First-principles data

At the r²SCAN molecular dynamics level, the recoil ejection of HfBr from the surface of rearranged form of bare monoclinic HfO2(001), then modified (O replaced by 2 Br: 0.9 per nm²) (kick along the outward normal to the group HfBr as a whole with ligands that it shared with its neighbours, which has 5 Hf-O and 2 Br-Hf bonds to the surface and whose Hf lies 1.92 Å below the highest atom, 1.06 nm² cell at 0 K, one trajectory after a recoil of 20.49 eV, the departing fragment being the kicked atoms with any ligands that hung on them, less any that have broken away) shows a force opposing the fragment's departure at 115.91 fs of 4.38 eV/Å, a force opposing the fragment's departure at 140.32 fs of -0.57 eV/Å, a force opposing the fragment's departure at 167.04 fs of 2.06 eV/Å, a force opposing the fragment's departure at 197.45 fs of 4.02 eV/Å, a force opposing the fragment's departure at 236.13 fs of 2.01 eV/Å and a force opposing the fragment's departure at 278.13 fs of 1.17 eV/Å.